DFT (PBEsol) gives the titanium gallium nitride Ti2GaN in P6_3/mmc a net magnetic moment μ of 0.00 μB per atom.